Simulation summary

Task: estimate the r²SCAN on HSE06 geometries result for Si-site Zr paired with O-site S in alpha-quartz silica (charge +3, spin 1/2, about C1 symmetry, nucleus: O with 2 Si at 1.62 to 1.63 Å, 2.77 Å from the atom with the most spin).
Answer: eQV_zz/h at the ¹⁷O nucleus -5.00 MHz and local spin population from Voronoi analysis 0.045 electrons